formula, system, theory, average Born effective charge of Sn [e], average Born effective charge of Hf [e], average Born effective charge of Zr [e], average Born effective charge of O [e]
"Sn-substituted Pca2₁ Hf0.5Zr0.5O2, 6.25% of cation sites", "film orientation (111), -2% biaxial strain, Hf15Zr15Sn2O64 simulation cell, one quasi-random structure", r2SCAN+rVV10, 4.60, 5.23, 5.33, -2.62